Computed values

r²SCAN gives LiP (P2$_1$/c, No. 14) an E$_{form}$ of -0.61 eV/atom.

r²SCAN gives BaRbPO$_4$ (Pnma, No. 62) an E$_{form}$ of -2.88 eV/atom.

r²SCAN gives BaAlBO$_3$F$_2$ (P6$_3$/m, No. 176) an E$_{form}$ of -3.45 eV/atom.

r2SCAN+rVV10 predicts that Sn$_3$Bi$_2$Se$_6$ (R$\bar{3}$m, No. 166) has an E$_{form}$ of -0.44 eV/atom.

r²SCAN gives Ba3GeO5 (P-43m) an E$_{form}$ of -2.67 eV/atom.

r2SCAN+rVV10 gives LaBiS3 (P21/m) an E$_{form}$ of -1.46 eV/atom.

r2SCAN+rVV10 gives SrSbSe2F (P4/nmm) an E$_{form}$ of -1.92 eV/atom.

r²SCAN predicts that Pd$_4$TiZrHfAs$_4$ (Pm, No. 6) has an E$_{form}$ of -0.85 eV/atom.

r²SCAN gives NdP3O9 (C2221) an E$_{form}$ of -2.71 eV/atom.

r²SCAN predicts that AlLaSrO$_4$ (I4mm, No. 107) has an E$_{form}$ of -3.44 eV/atom.

r²SCAN predicts that NaBa4B3N6 (Im-3m) has an E$_{form}$ of -1.18 eV/atom.

r²SCAN gives CuLi$_6$B$_4$O$_{10}$ (P$\bar{1}$, No. 2) an E$_{form}$ of -2.33 eV/atom.